Simulation summary

In3GaTeSe2S (Pm) | HSE06 (remark: doubtful: it includes the strain energy of another functional's geometry) | mixing energy relative to In3GaTeS3 and In3GaTeSe3 in the Pm structure: -0.796 meV/atom